Simulation summary

amorphous InGaZnO4 quenched at 3 K/ps, Zn atom (bonded to 4 O; 3.77 Å from the defect) at interstitial H (charge -1; as a hydroxyl; nearest metals Ga at 2.4 Å, Zn at 2.5 Å, Zn at 2.9 Å, Zn at 2.9 Å and Ga at 3.1 Å) by LAK on r²SCAN geometries (remark: such values missed their lab check; a learned potential made the glass; metals trap two of the electrons, and in HSE06 such forms are almost never as stable as charge +1) -> quadrupole coupling C_Q of ⁶⁷Zn -23.9 MHz